Calculated properties

Task: estimate the MACE-MPA-0+D3(BJ) (machine-learned potential) result for SrBa$_3$O$_3$ (R3m).
Answer: transverse elastic wave velocity in the polycrystal 1.471 km s⁻¹ and elastic-constant Debye temperature T$_D$ 157.8 K

Task: estimate the r²SCAN result for ordered Cs$_{0.5}$Rb$_{0.5}$AuBrF$_2$ (Cm) (remark: doubtful: it relaxed to a cell whose proportions differ from the given one's by over 8%).
Answer: transverse elastic wave velocity in the polycrystal 0.854 km s⁻¹ and elastic-constant Debye temperature T$_D$ 94.78 K